Computed values

r2SCAN gives Ir on Zr's site in monoclinic ZrO2 (space group P21/c) (net spin 2 μB at charge +1 and 1 μB at charge 0) (remark: the spin is unsure; from an extrapolated curve; such barriers missed their lab check, and real ones can be far lower) a height of the crossing point above the initial-state minimum in the configuration coordinate diagram, electron capture at q = +1 of 1.67 eV.